According to DFT-r2SCAN, InNi₄Nb (space group Cmcm) has a calculated Eg of 0.00 eV.
According to r2SCAN+U, Rb2TiF5 (space group Immm) has an electron effective mass for density of states calculations of 16 m0, a CB effective density of states at 300 K of 1.6e+21 cm⁻³, a splitting between the lowest CB and the next like-spin CB of 0.10 eV, a DOS effective mass m*_DOS (holes) of 31 m0 and a Nv at 300 K of 4.3e+21 cm⁻³.
At the DFT-r2SCAN level, Ir₂RuCo (space group I4/mmm) shows a mean net atomic charge of Co from Bader analysis of 0.47 e, a mean net atomic charge of Ru from Bader analysis of 0.24 e and a mean net atomic charge of Ir from Bader analysis of -0.35 e.
At the r2SCAN+rVV10 level, C₁₁H₉NO₄ (space group P2₁) shows a volume of 9.3 Å^3/atom.